m-HfO2, cobalt replacing hafnium (Co(Hf)), charge -2, 3 unpaired electrons by PBEsol → smallest eigenvalue of the on-site force-constant matrix of Co 6.4 eV/Å², intermediate principal value of the onsite force-constant tensor Φ_ii of the cobalt atom 7.8 eV/Å², on-site force constant of Co along the stiffest direction 9.0 eV/Å²